MgGa$_{2}$Te$_{4}$ in #82, (100)-oriented surface by the study of adsorption in HSE06 (starting from r²SCAN+rVV10's structures) → energy of adsorption of CO from the Heyd–Scuseria–Ernzerhof (HSE06) functional -0.42 eV
Mg3HgTe4 in P-43m, (100) surface by the study of adsorption in HSE06 (starting from r²SCAN+rVV10's structures) → energy of adsorption of CO from the Heyd–Scuseria–Ernzerhof (HSE06) functional -0.21 eV
tripotassium hexachloromolybdate in #14, (11$\bar{1}$)-oriented surface by the study of adsorption in HSE06 (starting from r²SCAN's structures) → energy of adsorption of CO from the Heyd–Scuseria–Ernzerhof (HSE06) functional -0.10 eV
Ga2GeS in I-42d, (110) surface by the study of adsorption in HSE06 (starting from r²SCAN+rVV10's structures) → energy of adsorption of CO from the Heyd–Scuseria–Ernzerhof (HSE06) functional -0.20 eV